Calculated properties

trigonal POF₃ (phosphoryl fluoride) (space group P3̄m1) / the Bethe-Salpeter equation for an X-ray absorption spectrum (on r2SCAN's bands) / cross-section at the first peak of the P K edge by the Bethe-Salpeter equation: 1.26 Mb
PF3 (space group R-3), element: P / the Bethe-Salpeter equation for an X-ray absorption spectrum (on r2SCAN's bands) / cross-section at the first peak of the P K edge by the Bethe-Salpeter equation: 1.24 Mb